Simulation summary

amorphous HfO2 with 7.5 oxygen atoms per nm² of its clean surface exchanged for chlorine at 2 Cl per O (A = 1.20 nm² per surface cell) was studied in r²SCAN+rVV10 (remark: a rebuilt layer, which a real surface needn't reach; one patch of a glass that a learned potential made; the slab may be too thin), where its highest occupied level of the slab's upper half (relative to vacuum) equals -8.33 eV and its lowest unoccupied level of the slab's upper half (relative to vacuum) equals -4.91 eV.